Simulation summary

* rhombohedral ScBiS3 in R3c, No. 161: a fit to the RPA's screening (on r2SCAN's bands) screening wavenumber 1.24 Å⁻¹